Simulation summary

## polar orthorhombic (Pca21) ZrO$_{2}$ with Sn on 6.25% of the cation sites, Zr$_{30}$Sn$_{2}$O$_{64}$ SQS (one configuration), (111) film, in-plane strain +2% biaxial, single domain, long axis labelled 1, polarization axis labelled 3 with its sense taken from the fluorite parent
r2SCAN meta-GGA results
remark: not checked against measurements
piezoelectric constant e33: -2.01 C/m²
piezoelectric constant e31: -3.65 C/m²
piezoelectric constant e32: -2.45 C/m²
piezoelectric constant e15: -0.55 C/m²
piezoelectric constant e24: 0.65 C/m²

## Sr-Sn co-doped wurtzite AlN with 25% Sr and 25% Sn on the cation sites, fully relaxed, single Al$_{24}$Sr$_{12}$Sn$_{12}$N$_{48}$ SQS, single domain
HSE06 hybrid DFT results
remark: not checked against measurements
piezoelectric constant e33: 1.46 C/m²
piezoelectric constant e31: -0.11 C/m²
piezoelectric constant e15: -0.15 C/m²
piezoelectric constant e31,f of a clamped film: -0.67 C/m²

## Pca2₁ HfO$_{2}$ with Sc on 6.25% and P on 6.25% of the cation sites, unstressed, one Hf$_{28}$Sc$_{2}$P$_{2}$O$_{64}$ special quasi-random structure, single-domain, long axis labelled 1, positive 3 along the polarization relative to the fluorite parent phase
r2SCAN+rVV10 results
remark: not checked against measurements
piezoelectric constant e33: -1.42 C/m²
piezoelectric constant e31: -1.41 C/m²
piezoelectric constant e32: -1.66 C/m²
piezoelectric constant e15: -0.31 C/m²
piezoelectric constant e24: 0.80 C/m²

## polar orthorhombic (Pca21) ZrO$_{2}$ with C on 1.56% of the anion sites and compensating vacancies on 1.56% of the O sites, zero stress, Zr$_{32}$CO$_{62}$ supercell, single domain, axis 1 ∥ long axis, axis 3 ∥ P (fluorite reference)
r2SCAN meta-GGA results
remark: not checked against measurements
piezoelectric constant e33: -1.02 C/m²
piezoelectric constant e31: -1.53 C/m²
piezoelectric constant e32: -1.58 C/m²
piezoelectric constant e15: -0.18 C/m²
piezoelectric constant e24: 0.88 C/m²

## w-ZnO:Cd with Cd at 8.33% of cation sites, (0001) thin film under +3% biaxial strain, one quasirandom Zn$_{44}$Cd$_{4}$O$_{48}$ supercell, monodomain state
DFT-LDA results
remark: not checked against measurements
piezoelectric constant e33: 1.85 C/m²
piezoelectric constant e31: -0.44 C/m²
piezoelectric constant e15: -0.43 C/m²
piezoelectric constant e31,f of a clamped film: -1.69 C/m²

## wurtzite-type ZnO containing Zr at 2.08% of cation sites and charge-balancing cation vacancies at 2.08% of cation sites, fully relaxed, single Zn$_{46}$ZrO$_{48}$ SQS, single domain
HSE06 hybrid DFT results
remark: not checked against measurements
piezoelectric constant e33: 1.15 C/m²
piezoelectric constant e31: -0.57 C/m²
piezoelectric constant e15: -0.40 C/m²
piezoelectric constant e31,f of a clamped film: -1.14 C/m²

## wurtzite ZnO with Ca on 50% of the cation sites, stress-free, one quasi-random Zn24Ca24O48 cell, single domain
DFT-LDA results
remark: not checked against measurements
piezoelectric constant e33: 2.49 C/m²
piezoelectric constant e31: -0.53 C/m²
piezoelectric constant e15: -0.21 C/m²
piezoelectric constant e31,f of a clamped film: -2.68 C/m²

## cation–anion codoped Pca2₁ Hf$_{0.5}$Zr$_{0.5}$O$_{2}$ (La on 12.5% of cation sites, F on 6.25% of anion sites), unstressed, one Hf$_{14}$Zr$_{14}$La$_{4}$O$_{60}$F$_{4}$ special quasi-random structure, single-domain, long axis labelled 1, positive 3 along the polarization relative to the fluorite parent phase
DFT-LDA results
remark: not checked against measurements
piezoelectric constant e33: -1.39 C/m²
piezoelectric constant e31: -1.07 C/m²
piezoelectric constant e32: -1.04 C/m²
piezoelectric constant e15: -0.07 C/m²
piezoelectric constant e24: 0.69 C/m²